Relaxed structures from a DFT study of cleavage through a sheet of C on N sites in the (10-10) plane of TaN (P-6m2); WC-type structure, 2.95 C per nm² or 1 per 4 primitive cells of the plane, neutral cell, cut between atomic planes 1.70 Å apart, with N outermost on one side and Ta on the other

They can include metastable forms, forms that only their symmetry keeps from distorting, and reference structures, such as a clean host or a free molecule. Many lattices were held, and may come from another functional. Learned potentials proposed many of the starting structures, and made any amorphous part.

A slab (1 C, 19 N and 20 Ta atoms), relaxed in r2SCAN with the first 8 atoms held:
40
Lattice="0 -5.8717 0 5.7692 -2.9358 0 0 0 23.5" pbc="T T F"
Ta 0 -4.404 11.335
Ta 2.885 -4.404 11.335
Ta 0 -1.468 11.335
Ta 2.885 -1.468 11.335
N 1.443 -5.872 12.183
N 4.327 -5.872 12.183
N 1.443 -2.936 12.183
N 4.327 -2.936 12.183
N 2.876 -5.872 5.96
N 0 -2.936 6.027
N 2.894 -2.936 5.96
C 0 0 6.093
Ta 4.323 -7.34 6.435
Ta 1.447 -4.404 6.435
Ta 4.323 -4.404 6.435
Ta 1.447 -1.469 6.435
Ta 0 0 8.739
Ta 2.886 -5.872 8.775
Ta 0 -2.936 8.771
Ta 2.884 -2.936 8.775
N 4.33 -7.345 9.648
N 1.44 -4.41 9.648
N 4.33 -4.399 9.648
N 1.44 -1.463 9.648
Ta 2.885 -5.872 13.888
Ta 0 -2.936 13.888
Ta 2.885 -2.936 13.888
Ta 0 0 13.887
N 4.328 -7.34 14.727
N 1.443 -4.404 14.727
N 4.328 -4.404 14.727
N 1.443 -1.468 14.727
Ta 0 -4.404 16.487
Ta 2.885 -4.404 16.487
Ta 0 -1.469 16.487
Ta 2.885 -1.468 16.487
N 1.442 -5.872 17.087
N 4.327 -5.872 17.087
N 1.443 -2.936 17.087
N 4.328 -2.936 17.087

A periodic cell of the crystal with a sheet of the guest (1 C, 19 N and 20 Ta atoms), relaxed in r2SCAN with its height free:
40
Lattice="0 -5.8717 0 5.7692 -2.9358 0 0 -1.4679 12.7334" pbc="T T T"
Ta 2.889 -7.34 0.85
Ta 5.765 -7.34 0.85
Ta 2.885 -4.404 0.851
Ta 0 -1.468 0.851
N 1.443 -5.872 1.705
N 4.327 -5.868 1.713
N 1.442 -2.936 1.705
N 4.327 -2.939 1.714
Ta 0 -5.872 3.397
Ta 2.885 -5.871 3.397
Ta 0 -2.935 3.397
Ta 2.884 -2.936 3.397
N 4.327 -7.34 4.246
N 1.442 -4.404 4.245
N 4.327 -4.404 4.247
N 1.443 -1.468 4.245
Ta 2.884 -7.34 5.94
Ta 0 -4.404 5.94
Ta 2.884 -4.404 5.94
Ta 0 -1.468 5.94
N 4.327 -8.807 6.786
N 1.442 -5.872 6.786
N 4.327 -5.872 6.785
N 1.442 -2.936 6.786
Ta 0 -5.872 8.487
Ta 2.884 -5.871 8.483
Ta 0.001 -2.936 8.483
Ta 2.885 -2.936 8.487
N 1.442 -7.34 9.325
N 4.327 -7.334 9.324
N 1.442 -4.404 9.325
N 4.327 -4.409 9.325
Ta 2.89 -7.343 11.039
Ta 5.764 -7.343 11.039
Ta 2.89 -4.4 11.039
Ta 5.764 -4.4 11.039
C 4.327 -8.808 11.886
N 1.443 -5.872 11.895
N 4.327 -5.871 11.884
N 1.441 -2.936 11.895
